compound  symmetry  system  functional  remark  result
InP  F-43m, #216  N on P's site at the P core of the 30° Shockley partial, Burgers vector 1/6⟨112⟩, line along ⟨110⟩, glide plane (111), core structure: glide set, with its core atoms paired along the line, one defect per 16.7 Å of line  r²SCAN  -  nearest-neighbour distance of N in the bulk, charge state 0 2.25 angstrom; Löwdin charge of N in the bulk, charge state 0 -0.81 e; bulk defect relaxation volume (q = 0) -25.2 Å3
initially bare monoclinic HfO2 (-111) surface after exchanging 6.9 O nm⁻² for 2 Br apiece  -  reaction O(surface) + Br2(g) → 2 Br(surface) + 1/2 O2(g), periodic surface cell, 1.31 nm² in area  RPBE//r2SCAN+rVV10  not checked against measurements; a rebuilt layer, which a real surface needn't reach  mean energy change of the reaction on going from zero to this coverage 1.38 eV
alpha-Al2O3  R-3c  Y on Al's site next to interstitial O, charge -1, spin 1/2, about C1 symmetry  PBEsol on HSE06 geometries  this charge is never the stable one  total aluminum spin population -0.01 electrons; total oxygen spin population 0.99 electrons; total yttrium spin population 0.02 electrons
rutile (TiO2)  -  Pt replacing Ti, total magnetic moment 1 μB for q = +1 and 0 μB for q = 0  HSE06 + one-dimensional multiphonon theory  depends on the cell's size; other routes probably dominate; such values missed their lab check badly, and real capture can be far faster  electron capture cross section by direct multiphonon emission at 300 K for the defect in charge state +1 1.4e-24 cm²; electron capture cross section by direct multiphonon emission at 450 K for the defect in charge state +1 1.3e-23 cm²; electron capture coefficient Cn at 300 K by direct multiphonon capture, initial charge state +1 1.7e-17 cm³/s
Si  -  Ni interstitial adjacent to a substitutional Sn impurity, charge +1, spin 1/2, about Cs symmetry, nucleus: Si with 3 Si at 2.34 to 2.36 Å, 1 Ni at 2.38 Å and 1 Sn at 2.66 Å, 2.38 Å from the atom with the most spin, mean of 2 alike  r2SCAN on HSE06 geometries  sensitive to the k-mesh  spin density integrated over the atom's Voronoi cell 0.030 electrons
bare W(110)  -  Al atom (in C4H10AlO; bonded to O and C, and to 2 W of the surface) of the adsorbed product of the step AlMe2(OiPr) → AlMe(OiPr)* + Me*, coverage 0.88 per nm²  PBEsol ΔSCF on r2SCAN+rVV10 geometries  not checked against measurements; the product may have lower forms  core-level Al 2p3/2 binding-energy shift (relative to Al bonded to O and 2 C in gaseous AlMe2(OiPr), after adding the adsorbate-free surface's work function) -1.73 eV
HfO2 in the orthorhombic Pbcn structure with 12.5% La on the cation sublattice and 3.12% charge-compensating vacancies on the O sublattice  -  polar-phase (001) in-plane lattice, ε∥ = -2%, this phase in its lowest-energy epitaxial orientation, single quasirandom Hf28La4O62 supercell  r2SCAN+rVV10  not checked against measurements  short lattice constant of the pseudocubic cell 4.992 angstrom; intermediate pseudocubic lattice constant 5.163 angstrom; largest pseudocubic lattice parameter 5.545 angstrom
AlRu  Pm-3m, #221  randomly placed Sb atoms on Al sites, 25.0 defects per 100 lattice sites, i.e. 50% of the Al sublattice  GGA-PBEsol  -  root-mean-square displacement of atoms from their ideal lattice positions 0.07 angstrom; largest principal strain against the perfect crystal at equal volume, in any cell, uncertain by up to 2 points 0.2 %
interstitial O near the interface of orthorhombic Hf0.5Zr0.5O2(100) on amorphous SiO2  -  1.0 Å into the amorphous SiO2 from interface 2, bonded to 1 O at charge +2, bonded to 1 Hf + 1 Si at charge -2  HSE  one site in one model  total spin magnetic moment (q = 0) 0.00 μ_B; shortest bond length of the O atom, to O, charge state 0 1.417 angstrom; IAO partial charge on O (charge state 0) -0.38 e
bare monoclinic ZrO2(-111)  -  B atom (bonded to 3 Cl, and to O of the surface) of intact adsorbed BCl3, coverage 0.75 per nm²  PBEsol ΔSCF on r2SCAN+rVV10 geometries  its lab check passed, but had no case like this  B 1s binding energy (referenced to the vacuum level of the adsorbate-free surface, calibrated to one measured line) 197.66 eV
entrance-channel complex of the gas-phase Hf(CH3O)4 + OH → Hf(CH3O)3(HCHO) + H2O abstraction  -  spin-1/2 state  ωB97M-V//ωB97X-D3(BJ)  not checked against measurements  H(298 K) − ΣH(free reactants, 298 K) -96.4 kJ/mol
amorphous InGaZnO4 of low density (5.53 g/cm³)  -  O atom (bonded to 1 In and 2 Ga; 3.44 Å from the defect) at an O vacancy with one H 2.7 Å away (charge -1; as H on metal; the missing O was bonded to 1 Ga and 2 Zn; the metals nearest to the vacant site are Ga at 1.4 Å, Zn at 1.8 Å, Ga at 2.9 Å, Zn at 3.4 Å and Ga at 3.7 Å)  HSE06 on r2SCAN geometries  such values missed their lab check; a learned potential made the glass; metals trap two of the electrons, and in HSE06 such forms are almost never as stable as charge +1  ¹⁷O NMR quadrupolar coupling parameter C_Q 5.60 MHz
Cl-covered Au(100) at a coverage of 11.9 Cl atoms/nm², starting from the clean surface  -  removal of one surface atom as AuCl(g), periodic surface cell, 1.34 nm² in area  r2SCAN+rVV10  not checked against measurements; a rebuilt layer, which a real surface needn't reach; an upper bound  energy required for removal at the least strongly held site found, any ligands being taken from the surface 2.70 eV
magnesium interstitial in amorphous Ga2O3  -  defect charge +2, energetically preferred site of each cell, arithmetic mean over cells  r²SCAN  a learned potential made the glass  Bader charge of Mg 1.77 e; N↑ − N↓ 0.0 μ_B
amorphous InGaO_x (In/Ga = 1/5)  -  O atom (bonded to 3 Ga; 2.43 Å from the defect) at interstitial H (charge -1; as H on metal; nearest metals Ga at 1.6 Å, Ga at 1.7 Å, Ga at 2.7 Å, Ga at 3.1 Å and Ga at 3.1 Å)  HSE06 on r2SCAN geometries  such values missed their lab check; a learned potential made the glass; usually not the lowest form at this charge  ¹⁷O NMR quadrupolar coupling parameter C_Q 6.76 MHz
amorphous InZnO_x (In/Zn = 1/1)  -  Zn atom (bonded to 4 O; 3.66 Å from the defect) (the lower in shift of 2 such) at an O vacancy holding one H (charge -1; as H on metal; the missing O was bonded to 1 In and 2 Zn; nearest metals Zn at 1.7 Å, Zn at 1.9 Å, In at 2.1 Å, Zn at 3.3 Å and Zn at 3.5 Å)  r²SCAN  not checked against measurements; a learned potential made the glass; it may ionize in a larger cell; metals trap two of the electrons, and in HSE06 such forms are almost never as stable as charge +1; without the cell's charged background, about 0.2 eV higher per unit of positive charge; with the core hole its sign may differ  initial-state contribution to the Zn 1s binding energy shift from the average over Zn atoms in the defect-free film 0.07 eV; initial-state Zn 1s core-level binding energy shift relative to the same atom in the defect-free structure 0.04 eV
lanthanum-doped HfO2 in the polar Pca2_1 phase, La on 6.25% of cation sites with compensating V_O on 1.56% of O sites  -  (001) film, -2% biaxial strain, Hf30La2O63 SQS cell, homogeneous polarization switching with polar and spacer layers interchanged  r2SCAN+rVV10  not checked against measurements  ferroelectric switching barrier 82.0 meV per formula unit; E_reversed − E_initial (dopants fixed in place) 42.3 meV per formula unit; half the switched polarization along c 55.0 μC/cm2
added chlorine atom in amorphous Ir45Ta55  -  one periodic cell, bottleneck saddle of the easiest infinite path, local environment Ir (2.27 Å), Ta (2.31, 2.34, 2.40, 2.49, 2.90 Å), ZPE-uncorrected  PBEsol on rescaled r2SCAN geometries  not checked against measurements; for H in metallic glasses such barriers are mostly above the measured ones; a learned potential made the glass  overall activation barrier per atom for permeation from Cl2 in the gas phase 3.04 eV
clean wurtzite ZnO(10-10)  -  N atom (in C4H13N2Si; bonded to 2 C and Si) of the adsorbed product of the step SiH(NMe2)3 → SiH(NMe2)2* + NMe2*, adsorbate coverage of 0.75 per nm²  HSE06 ΔSCF on r2SCAN+rVV10 geometries  not checked against measurements; the product may have lower forms  N 1s binding energy shift with respect to N bound to 2 C and one Si in gaseous tris(dimethylamino)silane 0.81 eV
conversion of surface-bound H2 to 2 H adatoms on the Ir(211) facet with an EtCp surface density of 2.2 per nm²  -  slab area 1.82 × 10⁻¹⁴ cm² per cell  r2SCAN+rVV10//rev-vdW-DF2  not checked against measurements  energy of reaction with all species adsorbed separately -1.43 eV
CH2CH(CH2)O* dissociation to CH2CHCH2* + O* at the (100) surface of rhodium  -  -  RPBE//rev-vdW-DF2  -  barrier height from the adsorbed reactant to the transition state 0.59 eV
gas-phase ion-pair formation e⁻ + ZrCl2(NMe2) → ZrCl2⁻ + NMe2⁺ (rearranged) + e⁻  -  -  ωB97M-V//ωB97X-D3(BJ)  not checked against measurements  reaction threshold energy from thermochemistry at 0 K 8.29 eV
a bilayer of WSSe (Se-W-S from the bottom) on WSSe (S-W-Se from the bottom) in AbA AbA stacking  -  under a vertical pressure of 1 GPa, sites lettered from the bottom, anions in capitals  optB86b-vdW  not checked against measurements; sensitive to the choice of valence shells  ΔH relative to AbA BcB 94.82 meV per unit cell; interlayer distance between facing atomic planes 3.668 angstrom
Hf impurity in the bcc-Mo Σ3(110) twist GB  -  Mo-site substitution at the loosest site, GB area per solute 0.84 nm²  r²SCAN  this method missed its lab check  dopant or impurity segregation energy, bulk Mo substitutional site as zero (negative if trapped) 0.04 eV